Computed values

r2SCAN run on orthorhombic Y4PtGa3 [No. 25] finished: interband ε2 (0.5 eV) = 67, interband ε2 (0.75 eV) = 40, interband ε2 (1 eV) = 32, interband ε2 (1.25 eV) = 25, interband ε2 (1.5 eV) = 19, interband ε2 (2 eV) = 15
r2SCAN run on tetragonal Ba4MgZn3 [No. 123] finished: quadrupole coupling size (Mg) = 0.651 MHz, highest NQR line (Mg) = 0.195 MHz